monoclinic hafnium dioxide [P2$_1$/c, #14], Si-N pair (Si$_{Hf}$–N$_{i}$), minimum-energy configuration at every charge state / DD-r2SCAN (remark: not checked against measurements) / transition level above valence band (+2/+1) 2.75 eV / pressure coefficient of the transition level's height above the valence band (+2/+1) 9 meV/GPa / pressure coefficient of the transition level's depth below the conduction band (+2/+1) -2 meV/GPa
4H-SiC [P63mc], O on C's site, on the quasi-cubic site of C, net spin 1 μB at charge +1 and 0 μB at charge 0, in a metastable form at charge +1 / HISS (remark: this method missed its lab check) / transition level above valence band (+1/0) 2.68 eV / transition level below conduction band (+1/0) 1.01 eV
beta-Si3N4 [P63/m], interstitial Al / G₀W₀@r2SCAN + r2SCAN relaxation energies (remark: a lower state may be missing; a charge may not be stable; an unsure finite-size correction; the carriers may be the host's own; the host's gap may be too narrow; a doubtful quasiparticle; not converged with the cell's size; not checked against measurements) / transition level above valence band (-3/-4) 6.27 eV